Calculated properties

| Formula | System | Theory | Reaction threshold energy from thermochemistry at 0 K [eV] |
|---|---|---|---|
| gas-phase dissociative ionization e⁻ + i-C3F7I → CF3CFICF2 + F⁺ + 2 e⁻ | parent molecule: heptafluoro-2-iodopropane | PBE0-D3(BJ)//ωB97X-D3(BJ) | 22.39 |